Relaxed structures from a DFT study of Re on W's site next to interstitial H in WSe2 (P63/mmc); 2H polytype, at the measured lattice

They can include metastable forms, forms that only their symmetry keeps from distorting, and reference structures, such as a clean host or a free molecule. Many lattices were held, and may come from another functional. Learned potentials proposed many of the starting structures, and made any amorphous part.

A supercell with the defect (1 H, 1 Re, 80 Se and 39 W atoms, charge +1, net moment 1 μB), relaxed in r2SCAN:
121
Lattice="6.564 -11.3692 0 3.282 0 12.96 -11.487 -8.5269 0" pbc="T T T"
Se -4.935 -16.206 1.533
Se -4.931 -10.344 1.524
Se -1.662 -16.106 1.556
Se -6.533 -13.256 1.606
Se -0.031 -13.264 1.572
Se 3.259 -13.275 1.573
Se -3.333 -13.248 1.606
Se 4.901 -10.457 1.571
Se -8.203 -10.432 1.571
Se -1.66 -10.414 1.578
Se 1.624 -10.429 1.578
Se -9.849 -7.611 1.567
Se -6.584 -7.562 1.575
Se -3.289 -7.558 1.577
Se -0.004 -7.58 1.578
Se 3.275 -7.594 1.559
Se -4.946 -4.729 1.577
Se -1.649 -4.737 1.575
Se 1.647 -4.749 1.571
Se -0.007 -1.914 1.573
W -4.935 -18.058 3.239
W -1.667 -17.996 3.239
W -6.553 -15.243 3.24
W -3.318 -15.236 3.24
W -0.035 -15.157 3.242
H -4.936 -14.376 3.241
W -8.212 -12.32 3.24
W -1.656 -12.308 3.243
W 1.618 -12.327 3.242
W 4.907 -12.342 3.24
Re -4.935 -12.113 3.242
W -9.847 -9.493 3.238
W -6.556 -9.463 3.239
W -3.313 -9.456 3.243
W -0.014 -9.473 3.244
W 3.274 -9.483 3.241
W -4.94 -6.62 3.242
W -1.642 -6.625 3.243
W 1.651 -6.64 3.242
W -3.296 -3.793 3.242
W 0.002 -3.803 3.241
Se -3.286 -18.98 4.91
Se -4.935 -16.208 4.946
Se -1.663 -16.108 4.923
Se -6.535 -13.255 4.876
Se -0.029 -13.266 4.912
Se 3.261 -13.275 4.91
Se -3.334 -13.25 4.878
Se 4.902 -10.458 4.909
Se -8.204 -10.43 4.905
Se -1.66 -10.416 4.909
Se 1.628 -10.429 4.907
Se -6.586 -7.563 4.905
Se -3.29 -7.558 4.908
Se -0.002 -7.58 4.909
Se 3.278 -7.593 4.924
Se -4.945 -4.731 4.908
Se -1.647 -4.736 4.91
Se 1.648 -4.747 4.911
Se -0.005 -1.911 4.907
Se -4.935 -10.343 4.959
Se -1.638 -12.311 8.048
Se -4.919 -6.627 8.05
Se -1.638 -18 8.054
Se -3.279 -15.155 8.053
Se 0.004 -15.155 8.051
Se 3.289 -15.155 8.053
Se -4.919 -12.313 8.053
Se 1.648 -12.313 8.051
Se 4.93 -12.315 8.056
Se -6.561 -9.471 8.054
Se -3.277 -9.467 8.052
Se 0.008 -9.469 8.051
Se 3.29 -9.472 8.055
Se 6.569 -9.476 8.058
Se -1.632 -6.626 8.051
Se 1.65 -6.628 8.054
Se 4.93 -6.629 8.056
Se 0.008 -3.787 8.055
Se 3.29 -3.788 8.055
Se 1.647 -0.948 8.056
W -1.636 -16.103 9.717
W 1.646 -16.102 9.716
W -3.276 -13.259 9.717
W 0.005 -13.259 9.715
W 3.287 -13.262 9.719
W -4.917 -10.418 9.717
W -1.635 -10.417 9.715
W 1.647 -10.419 9.718
W 4.929 -10.421 9.722
W 8.211 -10.422 9.721
W -6.558 -7.576 9.717
W -3.276 -7.573 9.716
W 0.007 -7.576 9.718
W 3.289 -7.577 9.721
W 6.571 -7.578 9.721
W -1.634 -4.734 9.719
W 1.649 -4.735 9.721
W 4.931 -4.734 9.722
W 0.006 -1.894 9.722
W 3.289 -1.894 9.722
Se -1.634 -17.999 11.382
Se -3.274 -15.152 11.384
Se 0.005 -15.153 11.381
Se 3.287 -15.157 11.384
Se -4.913 -12.311 11.386
Se -1.634 -12.311 11.381
Se 1.644 -12.315 11.384
Se 4.928 -12.316 11.387
Se -6.556 -9.47 11.384
Se -3.275 -9.468 11.38
Se 0.007 -9.471 11.382
Se 3.288 -9.473 11.386
Se 6.571 -9.473 11.387
Se -4.916 -6.627 11.382
Se -1.635 -6.629 11.384
Se 1.648 -6.63 11.385
Se 4.931 -6.63 11.387
Se 0.007 -3.789 11.386
Se 3.29 -3.788 11.388
Se 1.648 -0.947 11.388

A supercell with the defect (1 H, 1 Re, 48 Se and 23 W atoms, charge +1, net moment 1 μB), relaxed in PBEsol:
73
Lattice="-9.846 5.6846 0 -9.846 -5.6846 0 3.282 0 12.96" pbc="T T T"
Se -14.769 0.869 1.53
Se -4.915 1.008 1.513
Se -8.202 -4.74 1.551
Se -13.104 -1.9 1.571
Se -9.829 -1.898 1.562
Se -6.522 -1.88 1.602
Se -3.313 -1.886 1.601
Se -11.478 0.945 1.557
Se -8.203 0.945 1.571
Se -1.633 0.948 1.573
Se -9.849 3.787 1.565
Se -6.574 3.777 1.571
W -6.545 -3.865 3.242
W -9.824 -3.786 3.241
H -4.926 -2.942 3.24
W -14.763 -0.978 3.241
W -11.463 -0.945 3.241
W -8.204 -0.945 3.241
W -1.63 -0.944 3.24
Re -4.913 -0.757 3.241
W -13.14 1.82 3.242
W -9.845 1.898 3.241
W -6.538 1.884 3.241
W -3.292 1.893 3.241
W -8.207 4.741 3.241
Se -8.202 -4.741 4.932
Se -13.104 -1.901 4.911
Se -9.829 -1.899 4.92
Se -6.523 -1.879 4.88
Se -3.312 -1.885 4.881
Se -11.476 0.945 4.924
Se -8.202 0.944 4.911
Se -1.632 0.948 4.908
Se -9.849 3.789 4.915
Se -6.572 3.777 4.91
Se -14.768 0.868 4.953
Se -4.915 1.007 4.968
Se -9.861 -3.787 8.05
Se -8.218 -0.944 8.049
Se -1.657 -0.945 8.048
Se -6.579 -3.787 8.051
Se -14.785 -0.947 8.052
Se -11.502 -0.945 8.05
Se -4.939 -0.944 8.051
Se -13.143 1.898 8.05
Se -9.861 1.897 8.05
Se -6.58 1.897 8.052
Se -3.297 1.898 8.051
Se -8.22 4.739 8.05
W -8.222 -4.736 9.718
W -13.145 -1.893 9.719
W -9.862 -1.893 9.718
W -6.579 -1.892 9.72
W -3.299 -1.892 9.719
W -14.785 0.949 9.719
W -11.503 0.949 9.719
W -8.222 0.949 9.72
W -4.94 0.949 9.72
W -1.657 0.949 9.719
W -9.864 3.792 9.718
W -6.581 3.791 9.721
Se -9.859 -3.786 11.388
Se -6.58 -3.788 11.388
Se -14.783 -0.944 11.389
Se -11.502 -0.947 11.388
Se -8.22 -0.946 11.388
Se -4.936 -0.944 11.391
Se -1.657 -0.945 11.388
Se -13.142 1.898 11.388
Se -9.861 1.9 11.389
Se -6.58 1.896 11.39
Se -3.297 1.897 11.387
Se -8.222 4.739 11.389

A supercell with the defect (1 H, 1 Re, 48 Se and 23 W atoms, charge +1, net moment 1 μB), relaxed in RPBE:
73
Lattice="-9.846 5.6846 0 -9.846 -5.6846 0 3.282 0 12.96" pbc="T T T"
Se -8.206 -4.735 1.53
Se -9.835 -1.895 1.542
Se -14.772 0.874 1.508
Se -11.48 0.95 1.536
Se -4.919 1.011 1.494
Se -9.853 3.792 1.545
Se -13.109 -1.895 1.55
Se -6.529 -1.877 1.578
Se -3.314 -1.883 1.58
Se -8.206 0.949 1.55
Se -1.638 0.951 1.554
Se -6.577 3.781 1.551
W -6.551 -3.86 3.24
W -9.828 -3.782 3.24
H -4.929 -2.952 3.239
W -14.767 -0.974 3.24
W -11.467 -0.94 3.241
W -8.208 -0.942 3.239
W -1.632 -0.942 3.24
Re -4.917 -0.753 3.24
W -13.141 1.824 3.24
W -9.848 1.902 3.24
W -6.542 1.889 3.241
W -3.296 1.898 3.241
W -8.211 4.745 3.24
Se -13.109 -1.895 4.931
Se -9.833 -1.894 4.938
Se -6.529 -1.877 4.9
Se -3.314 -1.883 4.9
Se -8.206 0.947 4.93
Se -11.478 0.951 4.944
Se -1.636 0.951 4.927
Se -9.851 3.793 4.935
Se -6.576 3.781 4.929
Se -8.205 -4.737 4.95
Se -14.772 0.874 4.971
Se -4.919 1.01 4.988
Se -9.857 -3.792 8.031
Se -6.575 -3.791 8.031
Se -14.782 -0.951 8.033
Se -11.498 -0.949 8.03
Se -8.214 -0.948 8.029
Se -4.935 -0.949 8.032
Se -1.654 -0.95 8.028
Se -13.139 1.895 8.031
Se -9.857 1.894 8.032
Se -6.577 1.893 8.032
Se -3.293 1.894 8.031
Se -8.216 4.735 8.031
W -8.217 -4.74 9.719
W -13.141 -1.897 9.72
W -9.858 -1.896 9.718
W -6.576 -1.896 9.721
W -3.295 -1.896 9.72
W -14.782 0.946 9.72
W -11.5 0.945 9.72
W -8.218 0.945 9.721
W -4.937 0.945 9.72
W -1.654 0.944 9.719
W -9.86 3.789 9.719
W -6.578 3.787 9.722
Se -9.855 -3.79 11.406
Se -6.575 -3.791 11.409
Se -11.497 -0.951 11.408
Se -14.779 -0.948 11.409
Se -8.216 -0.95 11.409
Se -4.932 -0.948 11.411
Se -1.652 -0.948 11.41
Se -13.138 1.894 11.409
Se -9.857 1.896 11.409
Se -6.575 1.893 11.411
Se -3.293 1.893 11.408
Se -8.217 4.735 11.411

A supercell with the defect (1 H, 1 Re, 48 Se and 23 W atoms, charge +1, net moment 1 μB), relaxed in r2SCAN:
73
Lattice="-9.846 5.6846 0 -9.846 -5.6846 0 3.282 0 12.96" pbc="T T T"
Se -14.769 0.862 1.529
Se -4.916 1.016 1.521
Se -8.201 -4.738 1.555
Se -13.103 -1.897 1.573
Se -9.83 -1.899 1.565
Se -6.524 -1.878 1.604
Se -3.314 -1.884 1.604
Se -11.48 0.948 1.561
Se -8.204 0.944 1.575
Se -1.634 0.948 1.578
Se -9.852 3.789 1.568
Se -6.577 3.781 1.574
W -6.542 -3.865 3.24
W -9.824 -3.785 3.24
H -4.927 -3.002 3.24
W -14.764 -0.979 3.24
W -11.463 -0.943 3.24
W -8.205 -0.946 3.24
W -1.631 -0.946 3.24
Re -4.914 -0.748 3.24
W -13.145 1.82 3.24
W -9.847 1.899 3.24
W -6.543 1.892 3.24
W -3.291 1.901 3.241
W -8.211 4.742 3.24
Se -8.2 -4.738 4.926
Se -13.102 -1.897 4.908
Se -9.829 -1.898 4.915
Se -6.524 -1.878 4.876
Se -3.313 -1.884 4.876
Se -11.479 0.948 4.919
Se -8.204 0.944 4.905
Se -1.633 0.948 4.903
Se -9.851 3.789 4.912
Se -6.577 3.781 4.907
Se -14.768 0.863 4.951
Se -4.916 1.017 4.96
Se -9.86 -3.788 8.054
Se -6.577 -3.786 8.055
Se -14.784 -0.948 8.057
Se -11.501 -0.945 8.054
Se -8.217 -0.945 8.053
Se -4.937 -0.945 8.055
Se -1.656 -0.945 8.052
Se -13.142 1.898 8.054
Se -9.86 1.897 8.055
Se -6.58 1.897 8.057
Se -3.296 1.897 8.055
Se -8.219 4.738 8.055
W -8.22 -4.736 9.719
W -13.143 -1.893 9.72
W -9.86 -1.893 9.718
W -6.579 -1.892 9.721
W -3.297 -1.892 9.72
W -14.784 0.949 9.72
W -11.503 0.949 9.72
W -8.221 0.949 9.721
W -4.939 0.949 9.721
W -1.656 0.949 9.719
W -9.862 3.792 9.719
W -6.581 3.791 9.722
Se -9.858 -3.787 11.383
Se -6.578 -3.788 11.385
Se -14.783 -0.945 11.386
Se -11.5 -0.947 11.384
Se -8.219 -0.946 11.385
Se -4.936 -0.945 11.387
Se -1.655 -0.944 11.385
Se -13.141 1.899 11.385
Se -9.861 1.898 11.386
Se -6.578 1.896 11.387
Se -3.296 1.898 11.384
Se -8.221 4.74 11.387
